Simulation summary

Calculations on As2Ba3CdO5Sc2Zn in No. 119 with HSE06 yield a calculated least direct gap of 1.56 eV. With r2SCAN+rVV10, we obtain for Ga2RuOS2 in Pc an energy of formation of -0.92 eV per atom. Calculations on Al4Ge3Se4Si in No. 156 with the RPA on a reaction (on r2SCAN's orbitals) yield an energy to give off solid Se by the RPA of 1.90 eV per Se atom. With r²SCAN, we obtain for MoO in No. 2 a volume of 12.1 Å³ per atom. Calculations on KCo3Ru4O12 in Im-3 with r2SCAN+U yield a largest atomic moment of 2.30 μB, a magnetisation of 0.00 T, a size of the spin polarisation at Fermi level of 100 % and a lead of parallel spins over the best other order of -174 meV per magnetic atom. With r²SCAN, we obtain for Al2CMn3 in No. 213 a volume of 11.7 Å³ per atom. With r²SCAN, we obtain for TiIn2Sn in P2/m an energy of formation of -0.20 eV per atom. With r²SCAN, we obtain for Al3Au2Si5 in No. 121 an energy of formation of 0.12 eV per atom. With r²SCAN, we obtain for Ge3Pt2 in No. 194 (no spin) an energy of formation of -0.35 eV per atom. Calculations on Al2CuMn in No. 123 with r²SCAN (remark: the magnetic order is undecided) yield a net moment of 0.74 μB per atom. With r2SCAN+rVV10, we obtain for Ga(CO3)F in Pnnm a net moment of 0.00 μB per atom. With r²SCAN, we obtain for SrSiH6 in C2/c a volume of 9.7 Å³ per atom. Calculations on Li3MnNb3O7 in No. 156 with r2SCAN+U yield a volume of 9.9 Å³ per atom. Calculations on BiK2Tl2 in No. 15 with r2SCAN+rVV10 yield a volume of 36.5 Å³ per atom. With r2SCAN+U, we obtain for LiMoO4Si in No. 62 an energy of formation of -2.56 eV per atom. Calculations on CsH7Li4Mg in No. 186 with r²SCAN yield a density of 2.04 g/cm³ and a cohesive energy of 2.30 eV/atom.